Compound & Symmetry & Case & Method & Remark & Result \\
\hline
SnSi3S8 & C2 & - & DFT (r2SCAN) & - & electron effective mass m* 0.64 mₑ \\
Ge2SiC & P3m1 & (11-20) surface, 5.4 Å film & PET-MAD-S 1.6 (machine-learned potential) & - & surface formation energy 1.0 J m⁻² \\
molybdenum disulfide (MoS$_2$) & - & Cl substituting for S ($\mathrm{Cl_{S}}$) in a sheet, substituted fraction x = 1/24 & DFT (PBEsol) & doubtful & work function φ 4.2 eV \\
InTeI & P21/c & - & r²SCAN+D3(BJ) & - & hole effective mass m$_h$* harmonically averaged over directions 0.585 mₑ \\
B$_3$P$_2$Sb(11$\bar{2}$0) surface & P3m1 & 8.5 Å thick film & DFT-LDA & - & electron affinity χ 4.8 eV \\
SnGeSb$_2$SeTe$_4$ & Cm & - & DFT (PBEsol) & doubtful: the cell and its end members may not have kept one structure & E$_{mix}$ (ref. Ge$_2$Sb$_2$SeTe$_4$ and Sn$_2$Sb$_2$SeTe$_4$, both Cm) 7.638 meV per atom \\
Ga$_2$InAsP$_2$ & P4mm & - & DFT (PBEsol) & doubtful: it includes the strain energy of another functional's geometry & E$_{mix}$ (ref. In$_3$AsP$_2$ and Ga$_3$AsP$_2$, both P4mm) 23.08 meV per atom \\
vanadium disulfide (VS$_2$) & P$\bar{3}$m1 & two-dimensional structure, 2-layer & DFT-LDA & - & density of states within about 0.2 eV of the Fermi energy 0.690 states/eV per atom \\
Ba$_2$OS & R$\bar{3}$m & neutral O monovacancy ($\mathrm{V_{O}}$), supercell of 28 atoms & DFT (PBEsol) & doubtful: the moment doesn't fit the electron count, so bands are partly filled on this k-mesh & net μ$_{spin}$ per cell 0.854 μ_B; largest on-site spin moment 0.018 μ_B \\
MgCdI4 & C2/m & sheet, 4 layers & PET-OMat-S+D3(BJ) (machine-learned potential) & - & cleaving energy 0.2 J m⁻² \\
Ag2Cd & Immm & (010) surface, 8.3 Å film & DFT (PBEsol) & doubtful: it includes the strain energy of another functional's geometry & surface formation energy 1.1 J m⁻² \\
MoSeTe & Pnma & two-dimensional structure, 2-layer & DFT-LDA & doubtful & density of states within about 0.2 eV of the Fermi energy 0.213 states/eV per atom \\